* gaseous W(NH2), name: amidotungsten: binary-encounter-Bethe (BEB) theory on G0W0 levels//ωB97X-D3(BJ) (remark: not checked against measurements; a ground state's spin is unsure) electron-impact ionization rate constant (Maxwellian EEDF, Te = 2 eV) 2.1e-15 m³/s, electron-impact ionization rate constant (Maxwellian EEDF, Te = 3 eV) 9.3e-15 m³/s, electron-impact ionization rate constant (Maxwellian EEDF, Te = 5 eV) 3.5e-14 m³/s, electron-impact ionization rate constant (Maxwellian EEDF, Te = 10 eV) 1.2e-13 m³/s
* gaseous AsMe2Ph, name: dimethyl(phenyl)arsine: binary-encounter-Bethe (BEB) theory on G0W0 levels//ωB97X-D3(BJ) (remark: not checked against measurements) electron-impact ionization rate constant (Maxwellian EEDF, Te = 2 eV) 9.8e-16 m³/s, electron-impact ionization rate constant (Maxwellian EEDF, Te = 3 eV) 6.8e-15 m³/s, electron-impact ionization rate constant (Maxwellian EEDF, Te = 5 eV) 4e-14 m³/s, electron-impact ionization rate constant (Maxwellian EEDF, Te = 10 eV) 1.9e-13 m³/s
* gaseous GaMe3(PMe3), name: trimethyl(trimethylphosphine)gallium: binary-encounter-Bethe (BEB) theory on G0W0 levels//ωB97X-D3(BJ) (remark: not checked against measurements) electron-impact ionization rate constant (Maxwellian EEDF, Te = 2 eV) 8.7e-16 m³/s, electron-impact ionization rate constant (Maxwellian EEDF, Te = 3 eV) 6.4e-15 m³/s, electron-impact ionization rate constant (Maxwellian EEDF, Te = 5 eV) 3.9e-14 m³/s, electron-impact ionization rate constant (Maxwellian EEDF, Te = 10 eV) 2e-13 m³/s
* gaseous AlMe(nPr), name: methyl(propyl)aluminium: binary-encounter-Bethe (BEB) theory on G0W0 levels//ωB97X-D3(BJ) (remark: not checked against measurements) electron-impact ionization rate constant (Maxwellian EEDF, Te = 2 eV) 8.9e-16 m³/s, electron-impact ionization rate constant (Maxwellian EEDF, Te = 3 eV) 5.2e-15 m³/s, electron-impact ionization rate constant (Maxwellian EEDF, Te = 5 eV) 2.8e-14 m³/s, electron-impact ionization rate constant (Maxwellian EEDF, Te = 10 eV) 1.3e-13 m³/s
* gaseous GeF(hmds), name: (bis(trimethylsilyl)amido)fluorogermanium: binary-encounter-Bethe (BEB) theory on Hartree-Fock orbitals with an ωB97M-V threshold (remark: not checked against measurements) electron-impact ionization rate constant (Maxwellian EEDF, Te = 2 eV) 5.4e-16 m³/s, electron-impact ionization rate constant (Maxwellian EEDF, Te = 3 eV) 4.7e-15 m³/s, electron-impact ionization rate constant (Maxwellian EEDF, Te = 5 eV) 3.4e-14 m³/s, electron-impact ionization rate constant (Maxwellian EEDF, Te = 10 eV) 1.9e-13 m³/s
* gaseous 4-MeC6H4NH2, name: 4-methylaniline: binary-encounter-Bethe (BEB) theory on G0W0 levels//ωB97X-D3(BJ) (remark: not checked against measurements) electron-impact ionization rate constant (Maxwellian EEDF, Te = 2 eV) 8.9e-16 m³/s, electron-impact ionization rate constant (Maxwellian EEDF, Te = 3 eV) 5.6e-15 m³/s, electron-impact ionization rate constant (Maxwellian EEDF, Te = 5 eV) 3.1e-14 m³/s, electron-impact ionization rate constant (Maxwellian EEDF, Te = 10 eV) 1.5e-13 m³/s
* gaseous MgCl(NHMe), name: chloro(methylamido)magnesium: binary-encounter-Bethe (BEB) theory on G0W0 levels//ωB97X-D3(BJ) (remark: not checked against measurements) electron-impact ionization rate constant (Maxwellian EEDF, Te = 2 eV) 4.5e-16 m³/s, electron-impact ionization rate constant (Maxwellian EEDF, Te = 3 eV) 3.3e-15 m³/s, electron-impact ionization rate constant (Maxwellian EEDF, Te = 5 eV) 2e-14 m³/s, electron-impact ionization rate constant (Maxwellian EEDF, Te = 10 eV) 9.4e-14 m³/s
* gaseous MgCl(NiPr2), name: chloro(diisopropylamido)magnesium: binary-encounter-Bethe (BEB) theory on G0W0 levels//ωB97X-D3(BJ) (remark: not checked against measurements) electron-impact ionization rate constant (Maxwellian EEDF, Te = 2 eV) 8.3e-16 m³/s, electron-impact ionization rate constant (Maxwellian EEDF, Te = 3 eV) 6e-15 m³/s, electron-impact ionization rate constant (Maxwellian EEDF, Te = 5 eV) 3.7e-14 m³/s, electron-impact ionization rate constant (Maxwellian EEDF, Te = 10 eV) 1.9e-13 m³/s
* gaseous ScCl3(PH3), name: trichloro(phosphine)scandium: binary-encounter-Bethe (BEB) theory on G0W0 levels//ωB97X-D3(BJ) (remark: not checked against measurements) electron-impact ionization rate constant (Maxwellian EEDF, Te = 2 eV) 4e-16 m³/s, electron-impact ionization rate constant (Maxwellian EEDF, Te = 3 eV) 3.8e-15 m³/s, electron-impact ionization rate constant (Maxwellian EEDF, Te = 5 eV) 2.7e-14 m³/s, electron-impact ionization rate constant (Maxwellian EEDF, Te = 10 eV) 1.4e-13 m³/s